First-principles data

FeIrGa (P-62m, hexagonal), (10-10)-oriented surface, 10.3 Å thick by DFT-PBEsol => DOS within ~0.2 eV of E_F 0.862 states/eV per atom, degree of spin polarisation around E_F -29.32 %, maximum atom-resolved spin moment 2.821 μ_B
Sc4O (Cmce, orthorhombic) by DFT-PBEsol => DOS within ~0.2 eV of E_F 1.587 states/eV per atom, isotropic shear modulus μ (Hill approximation) 38.12 GPa, E_VRH 98.03 GPa, ν_VRH 0.286, longitudinal sound velocity v_l (polycrystalline) 6.035 km/s, transverse wave speed c_T in a polycrystalline solid 3.304 km/s
chromium monosilicide (P4/nmm, tetragonal) by DFT-HSE06 => DOS within ~0.2 eV of E_F 0.199 states/eV per atom, average Fermi velocity 4.353 10⁵ m/s
V4AlC2P (P-6m2, hexagonal) by DFT-r2SCAN => DOS within ~0.2 eV of E_F 0.448 states/eV per atom
Mg2NiSi (P63/mmc, hexagonal), (11-20)-oriented surface, 8.2 Å thick by DFT-HSE06 => DOS within ~0.2 eV of E_F 0.206 states/eV per atom
Ta4N5 (I4/m, tetragonal), (100)-oriented surface, 10.2 Å thick by DFT-PBEsol => DOS within ~0.2 eV of E_F 0.266 states/eV per atom
LaNiO3 (C2/c, monoclinic), (010)-oriented surface, 5.4 Å thick by DFT-r2SCAN => DOS within ~0.2 eV of E_F 0.237 states/eV per atom, degree of spin polarisation around E_F 5.78 %, maximum atom-resolved spin moment 0.880 μ_B
VMoSi (P-62m, hexagonal) by BEEF-vdW => DOS within ~0.2 eV of E_F 0.515 states/eV per atom
Ba4AsP (P4/mmm), (101) surface, 17.6 Å film by r²SCAN+D3(BJ) => DOS within ~0.2 eV of E_F 0.599 states/eV per atom
NbPd2 (I4/mmm, tetragonal), (110)-oriented surface, 9.4 Å thick by DFT-PBEsol => DOS within ~0.2 eV of E_F 0.804 states/eV per atom
MnGaSn, (001)-oriented film, approximately 12 Å thick, with Zn on the outermost Sn sites by DFT-PBEsol => DOS within ~0.2 eV of E_F 0.644 states/eV per atom, maximum atom-resolved spin moment 2.231 μ_B
MgRuGa, (110)-oriented film, approximately 14 Å thick, with Sn on the outermost Ga sites by optB88-vdW => DOS within ~0.2 eV of E_F 0.742 states/eV per atom